| compound | system | theory | remark | ⁸⁹Y isotropic hyperfine coupling constant [MHz] | ⁸⁹Y uniaxial hyperfine constant (A∥ − a_iso)/2 [MHz] |
|---|---|---|---|---|---|
| C-type Y2O3 | hydrogen-silicon pair (H_i–Si_Y), charge +1, spin 1/2, on the Y site with 6 O at a mean 2.28 Å, about C1 symmetry, nucleus: Y with 6 O at 2.22 to 2.34 Å, 3.57 Å from the atom with the most spin | PBEsol on HSE06 geometries | this charge is never the stable one; the isotropic part lacks core polarization | -9.92 | -0.69 |